Simulation summary

We ran r2SCAN meta-GGA on a (100)-oriented surface of In₃P₂O₈ (#220) (outermost layer 0.5 In (out of 3 In), subsurface half a plane of O, P, 2 O, 2.5 In (out of 3 In) and 2 O) and found that its calculated surface gap is 0.00 eV.

When a (001)-oriented surface of ZnAu₄Hf (#12) (outermost layer Zn, subsurface Au) is calculated with r2SCAN meta-GGA, the work function Φ is 4.04 eV.

We ran r²SCAN+rVV10 with HSE06 band edges on Sn on S's site in alpha-SnS (Pnma) (remark: further charges may be stable) and found that its spectral width of the emission at T = 300 K (h⁺ capture, initial q = -1) is 0.26 eV.

When a neutral missing Si atom (VSi) in AlFe₆Si (#123) (under silicon-rich conditions) is calculated with r2SCAN meta-GGA, the unrelaxed formation energy E_f is 2.83 eV and the ΔM_net is 0.9 Bohr magnetons.